First-principles data

When Ga on Al's site next to Sc on Al's site in wurtzite AlN (P63mc) (charge 0, atom: Ga with 4 N at 1.93 to 1.95 Å, part of the defect) is calculated with PBEsol ΔSCF on r²SCAN geometries (remark: such values missed their lab check, which had only other elements), the core-level Ga 2p binding-energy shift (relative to Ga on Al's site at charge 0) is -0.01 eV. We ran r²SCAN ΔSCF on HSE06 geometries on a Ga atom (bonded to 4 O at 1.80 to 1.89 Å; 1.2 Å from the defect's centre; 0.8 Å into the amorphous InGaZnO4 from the interface) at an O vacancy with added 2 H (charge +4; 1.9 Å into the amorphous InGaZnO4 from the interface) in a stack of amorphous Al2O3/amorphous InGaZnO4 heterostructure (remark: atoms' shifts narrowly missed their lab check; one small model of the interface; includes a wider rearrangement of the stack; atoms move off their sites; the passivant doesn't stay bonded at the defect) and found that its core-level Ga 2p binding-energy shift (relative to the same atom without the defect) is 1.98 eV. We ran r²SCAN ΔSCF on a Ga atom (neighbours O at 1.81, 1.87 and 1.88 Å; H at 1.62 Å; nearest metal Ga at 3.09 Å; 1.62 Å from the defect) at an O vacancy holding two H (charge +2; as one H on metal and a hydroxyl; the missing O was bonded to 1 In and 2 Ga; nearest metals Ga at 1.8 Å, Ga at 1.9 Å, In at 2.5 Å, Ga at 3.2 Å and Ga at 3.6 Å) in amorphous In-Ga-O with In:Ga = 1:5 (remark: not checked against measurements; a learned potential made the glass; without the cell's charged background, about 0.2 eV higher per unit of positive charge) and found that its core-level Ga 2p binding-energy shift (relative to its element's mean in the defect-free film) is 0.56 eV. We ran HSE06 ΔSCF on r²SCAN geometries on a Ga atom (neighbours O at 1.90, 1.97, 2.00, 2.00, 2.03 and 2.03 Å; nearest metal In at 2.87 Å) in amorphous In-Ga-O with In:Ga = 2:1 (defect-free, melt-quenched sample 3) (remark: not checked against measurements; a learned potential made the glass) and found that its core-level Ga 2p binding-energy shift (relative to its element's mean in the defect-free film) is -0.69 eV. When a Ga atom (neighbours O at 1.83, 1.85 and 1.85 Å; H at 1.58 Å; nearest metal Zn at 2.95 Å; 1.58 Å from the defect) at interstitial H (charge -1; as H on metal; nearest metals Ga at 1.6 Å, Ga at 2.0 Å, Ga at 2.9 Å, In at 3.0 Å and Zn at 3.3 Å) in amorphous multicomponent oxide with In, Ga and Zn cations in a mole ratio of 1:3:6 is calculated with LAK ΔSCF on r²SCAN geometries (remark: not checked against measurements; a learned potential made the glass; usually not the lowest form at this charge; without the cell's charged background, about 0.2 eV higher per unit of positive charge), the core-level Ga 2p binding-energy shift (relative to its element's mean in the defect-free film) is -0.39 eV. We ran LAK ΔSCF on r²SCAN geometries on a Ga atom (with a share of the trapped electrons; neighbours O at 1.87, 1.89 and 1.93 Å; nearest metal In at 2.69 Å; 1.6 Å from the defect) at an O vacancy (charge 0; the missing O was bonded to 1 In and 2 Ga; nearest metals Ga at 1.6 Å, In at 1.7 Å, Ga at 2.8 Å, Ga at 3.2 Å and Ga at 3.6 Å) in amorphous multicomponent oxide with In, Ga and Zn cations in a mole ratio of 2:3:1 (remark: not checked against measurements; a learned potential made the glass; includes a lasting rearrangement of the glass) and found that its core-level Ga 2p binding-energy shift (relative to its element's mean in the defect-free film) is -0.34 eV. When a Ga atom (bonded to 4 O at 1.83 to 1.90 Å; 2.4 Å from the defect's centre; 6.0 Å into the amorphous InGaZnO4 from the other interface) at an O vacancy with added H (charge +3; 6.3 Å into the amorphous InGaZnO4 from the interface) in a stack of amorphous SiO2/amorphous InGaZnO4 heterostructure is calculated with r²SCAN ΔSCF on HSE06 geometries (remark: atoms' shifts narrowly missed their lab check; one small model of the interface; includes a wider rearrangement of the stack; an unsure alignment; atoms move off their sites; the passivant doesn't stay bonded at the defect), the core-level Ga 2p binding-energy shift (relative to the mean line inside the amorphous InGaZnO4 without the defect) is 0.62 eV. We ran r²SCAN ΔSCF on HSE06 geometries on a Ga atom (bonded to 2 N at 2.14 to 2.17 Å with an angle of 96°; 2.3 Å from the defect's centre; 0.2 Å into the GaN from the interface at the Ga face (0001) of GaN) at an N vacancy (charge -1; 1.3 Å into the GaN from the interface at the Ga face (0001) of GaN) in a stack of SiO2/GaN structure with polar interfaces (remark: atoms' shifts narrowly missed their lab check; one small model of the interface; atoms move off their sites) and found that its core-level Ga 2p binding-energy shift (relative to the same atom without the defect) is -1.93 eV. We ran r²SCAN ΔSCF on Mg on Ga's site next to a vacancy of P in zinc-blende GaP (F-43m) (charge 0, atom: Ga with 3 P at 2.38 to 2.41 Å, 2.1 Å from the defect) (remark: such values missed their lab check, which had only other elements; one k-point can split like atoms by about 0.3 eV) and found that its core-level Ga 2p binding-energy shift (relative to the perfect crystal) is -0.11 eV, its initial-state part of the Ga 2p shift (relative to the perfect crystal) is 0.13 eV and its final-state (screening) part of the Ga 2p shift (relative to the perfect crystal) is -0.24 eV. We ran HSE06 ΔSCF on a Ga atom (bonded to 1 O at 1.83 Å and 2 As at 2.40 to 2.49 Å; 0.0 Å from the defect's centre; 0.8 Å into the In0.5Ga0.5As from the interface) at a Ga dangling bond (backed by two As and one O) (charge +1; 0.8 Å into the In0.5Ga0.5As from the interface) in a stack of Al2O3/cation-terminated In0.5Ga0.5As(001) (remark: atoms' shifts narrowly missed their lab check; one small model of the interface; the alloy is an ordered stand-in) and found that its core-level Ga 2p binding-energy shift (relative to the same atom without the defect) is 1.22 eV. When a Ga atom (with a share of the trapped electrons; neighbours O at 1.86, 1.87 and 2.03 Å; nearest metal Ga at 2.60 Å; 2.44 Å from the defect) at interstitial H (charge -1; as a hydroxyl; nearest metals Ga at 2.4 Å, Ga at 2.4 Å, Ga at 2.5 Å, In at 2.6 Å and Ga at 2.8 Å) in amorphous multicomponent oxide with In, Ga and Zn cations in a mole ratio of 1:4:1 is calculated with LAK ΔSCF on r²SCAN geometries (remark: not checked against measurements; a learned potential made the glass; metals trap two of the electrons, and in HSE06 such forms are almost never as stable as charge +1; includes a lasting rearrangement of the glass; without the cell's charged background, about 0.2 eV higher per unit of positive charge), the core-level Ga 2p binding-energy shift (relative to its element's mean in the defect-free film) is -0.51 eV. When a Ga atom (with a share of the trapped electrons; neighbours O at 1.85, 1.95 and 1.95 Å; nearest metal Ga at 2.46 Å; 6.24 Å from the defect) at interstitial H (charge -1; as a hydroxyl; nearest metals In at 2.7 Å, In at 2.9 Å, Ga at 3.1 Å, Ga at 3.2 Å and In at 3.2 Å) in amorphous In-Ga-Zn oxide (In:Ga:Zn = 1:2:1) is calculated with HSE06 ΔSCF on r²SCAN geometries (remark: not checked against measurements; a learned potential made the glass; metals trap two of the electrons, and in HSE06 such forms are almost never as stable as charge +1; includes a lasting rearrangement of the glass; without the cell's charged background, about 0.2 eV higher per unit of positive charge), the core-level Ga 2p binding-energy shift (relative to its element's mean in the defect-free film) is -0.52 eV. We ran r²SCAN ΔSCF on HSE06 geometries on a Ga atom (bonded to 3 O at 1.89 to 1.92 Å and 1 In at 2.71 Å; 1.8 Å from the defect's centre; 1.2 Å into the amorphous In3GaZn2O8 from the interface) at an O vacancy (charge 0; 1.1 Å into the amorphous In3GaZn2O8 from the interface) in a stack of amorphous Al2O3/amorphous In3GaZn2O8 heterostructure (remark: atoms' shifts narrowly missed their lab check; one small model of the interface; includes a wider rearrangement of the stack; atoms move off their sites) and found that its core-level Ga 2p binding-energy shift (relative to the mean line inside the amorphous In3GaZn2O8 without the defect) is -0.31 eV. We ran HSE06 ΔSCF on r²SCAN geometries on a Ga atom (with a share of the trapped electrons; neighbours O at 1.85, 1.87 and 1.96 Å; nearest metal In at 2.70 Å; 1.87 Å from the defect) at an O vacancy holding one H (charge -1; as H on metal; the missing O was bonded to 3 In and 1 Ga; nearest metals In at 1.8 Å, Ga at 1.9 Å, In at 2.4 Å, In at 2.8 Å and In at 3.4 Å) in amorphous multicomponent oxide with In, Ga and Zn cations in a mole ratio of 10:1:1 (remark: not checked against measurements; a learned potential made the glass; it may ionize in a larger cell; metals trap two of the electrons, and in HSE06 such forms are almost never as stable as charge +1; without the cell's charged background, about 0.2 eV higher per unit of positive charge) and found that its core-level Ga 2p binding-energy shift (relative to its element's mean in the defect-free film) is -0.56 eV. We ran HSE06 ΔSCF on a Ga atom (bonded to 3 N at 1.89 Å; 4.4 Å from the defect's centre; 1.0 Å into the Al0.25Ga0.75N from the interface at the metal face (0001) of Al0.25Ga0.75N) at interstitial H (charge +1; 1.8 Å into the amorphous Si3N4 from the interface at the metal face (0001) of Al0.25Ga0.75N) in a stack of Si3N4/Al0.25Ga0.75N structure with polar interfaces (remark: atoms' shifts narrowly missed their lab check; one small model of the interface; includes a wider rearrangement of the stack; a bond of the stack has broken) and found that its core-level Ga 2p binding-energy shift (relative to the mean line inside the Al0.25Ga0.75N without the defect) is 1.20 eV. When a Ga atom (neighbours O at 1.82, 1.85 and 1.87 Å; H at 1.65 Å; nearest metal Ga at 3.00 Å; 1.65 Å from the defect) at an O vacancy holding two H (charge +2; as one H on metal and a hydroxyl; the missing O was bonded to 1 Ga and 2 Zn; nearest metals Ga at 1.9 Å, Zn at 2.0 Å, Zn at 2.5 Å, Ga at 3.3 Å and Zn at 3.4 Å) in amorphous multicomponent oxide with In, Ga and Zn cations in a mole ratio of 1:1:2 is calculated with HSE06 ΔSCF on r²SCAN geometries (remark: not checked against measurements; a learned potential made the glass; without the cell's charged background, about 0.2 eV higher per unit of positive charge), the core-level Ga 2p binding-energy shift (relative to its element's mean in the defect-free film) is 0.34 eV. When a Ga atom (neighbours O at 1.80, 1.83, 1.86 and 1.87 Å; nearest metal Zn at 3.13 Å; 2.27 Å from the defect) at interstitial H (charge +1; as a hydroxyl; nearest metals Ga at 2.3 Å, In at 2.6 Å, In at 2.8 Å, Ga at 3.1 Å and In at 3.2 Å) in amorphous multicomponent oxide with In, Ga and Zn cations in a mole ratio of 2:1:1 is calculated with r²SCAN ΔSCF (remark: not checked against measurements; a learned potential made the glass; includes a lasting rearrangement of the glass; without the cell's charged background, about 0.2 eV higher per unit of positive charge), the core-level Ga 2p binding-energy shift (relative to its element's mean in the defect-free film) is -0.05 eV. When a Ga atom (neighbours O at 1.87, 1.96, 2.03 and 2.04 Å; H at 1.58 Å; nearest metal Zn at 2.93 Å; 1.58 Å from the defect) at an O vacancy holding two H (charge +2; as one H on metal and a hydroxyl; the missing O was bonded to 1 In and 2 Ga; nearest metals Ga at 1.9 Å, Ga at 2.2 Å, In at 2.8 Å, In at 3.4 Å and In at 3.5 Å) in amorphous multicomponent oxide with In, Ga and Zn cations in a mole ratio of 3:1:1 is calculated with HSE06 ΔSCF on r²SCAN geometries (remark: not checked against measurements; a learned potential made the glass; without the cell's charged background, about 0.2 eV higher per unit of positive charge), the core-level Ga 2p binding-energy shift (relative to its element's mean in the defect-free film) is -0.33 eV. When a Ga atom (with a share of the trapped electrons; neighbours O at 1.88, 1.90 and 1.95 Å; nearest metal In at 2.70 Å; 4.09 Å from the defect) at interstitial H (charge -1; as a hydroxyl; nearest metals Ga at 2.3 Å, Ga at 2.5 Å, In at 2.6 Å, Ga at 2.6 Å and In at 2.9 Å) in amorphous In-Ga-O with In:Ga = 1:1 is calculated with HSE06 ΔSCF on r²SCAN geometries (remark: not checked against measurements; a learned potential made the glass; metals trap two of the electrons, and in HSE06 such forms are almost never as stable as charge +1; includes a lasting rearrangement of the glass; without the cell's charged background, about 0.2 eV higher per unit of positive charge), the core-level Ga 2p binding-energy shift (relative to its element's mean in the defect-free film) is -0.19 eV. We ran LAK ΔSCF on r²SCAN geometries on a Ga atom (with a share of the trapped electrons; neighbours O at 1.87, 1.97 and 2.01 Å; nearest metal Zn at 2.47 Å; 4.79 Å from the defect) at interstitial H (charge -1; as a hydroxyl; nearest metals Ga at 2.3 Å, Zn at 2.6 Å, In at 2.7 Å, Ga at 2.8 Å and In at 2.8 Å) in amorphous multicomponent oxide with In, Ga and Zn cations in a mole ratio of 3:1:2 (remark: not checked against measurements; a learned potential made the glass; it may ionize in a larger cell; metals trap two of the electrons, and in HSE06 such forms are almost never as stable as charge +1; without the cell's charged background, about 0.2 eV higher per unit of positive charge) and found that its core-level Ga 2p binding-energy shift (relative to its element's mean in the defect-free film) is -1.06 eV. When a Ga atom (neighbours O at 1.91, 1.91, 1.99, 2.06 and 2.12 Å; H at 1.88 Å; nearest metal Zn at 2.86 Å; 1.88 Å from the defect) at interstitial H (charge -1; as H on metal; nearest metals In at 1.9 Å, Ga at 1.9 Å, Zn at 2.0 Å, Ga at 3.1 Å and Ga at 3.3 Å) in amorphous multicomponent oxide with In, Ga and Zn cations in a mole ratio of 1:3:2 is calculated with LAK ΔSCF on r²SCAN geometries (remark: not checked against measurements; a learned potential made the glass; usually not the lowest form at this charge; without the cell's charged background, about 0.2 eV higher per unit of positive charge), the core-level Ga 2p binding-energy shift (relative to its element's mean in the defect-free film) is -0.23 eV. We ran r²SCAN ΔSCF on a Ga atom (neighbours O at 1.84, 1.86, 1.93, 2.08 and 2.09 Å; nearest metal Ga at 2.99 Å) in amorphous multicomponent oxide with In, Ga and Zn cations in a mole ratio of 3:2:1 (defect-free, melt-quenched sample 8) (remark: not checked against measurements; a learned potential made the glass) and found that its core-level Ga 2p binding-energy shift (relative to its element's mean in the defect-free film) is -0.12 eV. When a Ga atom (with a share of the trapped electrons; neighbours O at 1.87, 1.92 and 1.98 Å; nearest metal Ga at 2.45 Å; 1.82 Å from the defect) at an O vacancy holding one H (charge -1; as H on metal; the missing O was bonded to 3 Ga; nearest metals Ga at 1.7 Å, Ga at 1.8 Å, Ga at 2.2 Å, Zn at 2.9 Å and Ga at 3.1 Å) in amorphous Ga-Zn-O with Ga:Zn = 2:1 is calculated with HSE06 ΔSCF on r²SCAN geometries (remark: not checked against measurements; a learned potential made the glass; metals trap two of the electrons; without the cell's charged background, about 0.2 eV higher per unit of positive charge), the core-level Ga 2p binding-energy shift (relative to its element's mean in the defect-free film) is -0.23 eV. When a metal with a share of the trapped electrons at interstitial H (charge -1; with two electrons trapped on metals) in amorphous InGaZnO4 of low density (4.75 g/cm³) is calculated with LAK ΔSCF on r²SCAN geometries (remark: not checked against measurements; a learned potential made the glass; without the cell's charged background, about 0.2 eV higher per unit of positive charge; some sites may ionize in a larger cell; some sites aren't minima in HSE06; most sites include a lasting rearrangement of the glass; most sites are probably less stable than at charge +1), the core-level Ga 2p binding-energy shift (relative to its element's mean in the defect-free film, mean over 6 sites where that is Ga) is -0.80 eV, the core-level Ga 2p binding-energy shift (relative to its element's mean in the defect-free film, lowest of 6 sites where that is Ga) is -1.07 eV and the core-level Ga 2p binding-energy shift (relative to its element's mean in the defect-free film, highest of 6 sites where that is Ga) is -0.55 eV. When a Ga atom (bonded to 4 O at 1.79 to 1.94 Å; 2.4 Å from the defect's centre; 1.1 Å into the amorphous In3GaZn2O8 from the interface) at an O vacancy (charge +2; 0.5 Å into the amorphous In3GaZn2O8 from the interface) in a stack of amorphous HfO2/amorphous In3GaZn2O8 heterostructure is calculated with PBEsol ΔSCF on HSE06 geometries (remark: atoms' shifts narrowly missed their lab check; one small model of the interface; includes a wider rearrangement of the stack), the core-level Ga 2p binding-energy shift (relative to the same atom without the defect) is 0.44 eV, the initial-state part of the Ga 2p shift (relative to the same atom without the defect) is 0.51 eV and the final-state (screening) part of the Ga 2p shift (relative to the same atom without the defect) is -0.07 eV. When a Ga atom (neighbours O at 1.80, 1.84, 1.85 and 1.85 Å; nearest metal Ga at 3.09 Å) in amorphous Ga-Zn oxide (Ga:Zn = 1:2) (defect-free, quenched sample 7) is calculated with r²SCAN ΔSCF (remark: not checked against measurements; a learned potential made the glass), the core-level Ga 2p binding-energy shift (relative to its element's mean in the defect-free film) is -0.08 eV. When a Ga atom (neighbours O at 1.80, 1.82, 1.82 and 1.88 Å; nearest metal Ga at 2.89 Å; 2.51 Å from the defect) at interstitial H (charge +1; as a hydroxyl; nearest metals Ga at 2.5 Å, Ga at 2.5 Å, Ga at 2.8 Å, Ga at 2.9 Å and Ga at 3.2 Å) in amorphous Ga2O3 is calculated with HSE06 ΔSCF on r²SCAN geometries (remark: not checked against measurements; a learned potential made the glass; includes a lasting rearrangement of the glass; without the cell's charged background, about 0.2 eV higher per unit of positive charge), the core-level Ga 2p binding-energy shift (relative to its element's mean in the defect-free film) is 0.51 eV. We ran r²SCAN ΔSCF on a Ga atom (neighbours O at 1.86, 1.88 and 1.89 Å; H at 1.56 Å; nearest metal Ga at 3.03 Å; 1.56 Å from the defect) at an O vacancy holding one H (charge -1; as H on metal; the missing O was bonded to 2 Ga and 1 Zn; nearest metals Ga at 1.7 Å, Ga at 2.0 Å, Zn at 2.2 Å, Ga at 3.6 Å and Ga at 3.6 Å) in amorphous Ga-Zn-O with Ga:Zn = 1:1 (remark: not checked against measurements; a learned potential made the glass; metals trap two of the electrons; without the cell's charged background, about 0.2 eV higher per unit of positive charge) and found that its core-level Ga 2p binding-energy shift (relative to its element's mean in the defect-free film) is -0.22 eV. When a Ga atom (bonded to 3 N at 1.95 to 2.00 Å; 1.9 Å from the defect's centre; 6.1 Å into the GaN from the interface at the Ga face (0001) of GaN) at an N vacancy (charge 0; spin moment 1 μB; 6.2 Å into the GaN from the interface at the N face (000-1) of GaN) in a stack of Al0.25Ga0.75N/GaN(0001) with the Al0.25Ga0.75N coherently strained to the substrate is calculated with HSE06 ΔSCF (remark: atoms' shifts narrowly missed their lab check; one small model of the interface; the alloy is an ordered stand-in; the mean of any spin-split line), the core-level Ga 2p binding-energy shift (relative to the mean line inside the GaN without the defect) is -0.24 eV. We ran r²SCAN ΔSCF on HSE06 geometries on a Ga atom (bonded to 1 O at 2.08 Å and 2 As at 2.62 to 2.66 Å; 0.0 Å from the defect's centre; 0.1 Å into the GaAs from the interface) at a Ga dangling bond (backed by two As and one O) (charge -1; 0.1 Å into the GaAs from the interface) in a stack of Al2O3 on GaAs(001) (Ga-term.) (remark: atoms' shifts narrowly missed their lab check; one small model of the interface) and found that its core-level Ga 2p binding-energy shift (relative to the same atom without the defect) is -1.11 eV. When a Ga atom (neighbours O at 1.82, 1.86 and 1.90 Å; H at 1.55 Å; nearest metal Zn at 3.04 Å; 1.55 Å from the defect) at an O vacancy with one H 2.2 Å away (charge -1; as H on metal; the missing O was bonded to 1 Ga and 2 Zn; the metals nearest to the vacant site are In at 1.6 Å, In at 1.8 Å, Ga at 2.5 Å, Zn at 2.6 Å and Zn at 3.2 Å) in amorphous multicomponent oxide with In, Ga and Zn cations in a mole ratio of 2:1:3 is calculated with HSE06 ΔSCF on r²SCAN geometries (remark: not checked against measurements; a learned potential made the glass; the structure isn't a minimum in HSE06; metals trap two of the electrons, and in HSE06 such forms are almost never as stable as charge +1; includes a lasting rearrangement of the glass; without the cell's charged background, about 0.2 eV higher per unit of positive charge), the core-level Ga 2p binding-energy shift (relative to its element's mean in the defect-free film) is -0.26 eV. When Ag incorporated on the Ga sublattice (Ag_Ga) in gallium(III) arsenide (charge -2, atom: Ga with 4 As at 2.40 to 2.47 Å, 4.0 Å from the defect) is calculated with HSE06 ΔSCF on r²SCAN geometries (remark: such values missed their lab check, which had only other elements; one k-point can split like atoms by about 0.3 eV), the core-level Ga 2p binding-energy shift (relative to the perfect crystal) is -0.57 eV.